Simulation summary

TiAl3 [No. 139], S bound to the Al vacancy, energetically preferred site on the Al sublattice / RPBE on rescaled r2SCAN geometries (remark: not checked against measurements) / base-10 logarithm of the number of vacancies per host atom needed to bind half of the sulfur atoms at 100 °C: -57.1 / base-10 logarithm of the number of vacancies per host atom needed to bind half of the sulfur atoms at 400 °C: -32.0 / base-10 logarithm of the number of vacancies per host atom needed to bind half of the sulfur atoms at 800 °C: -20.4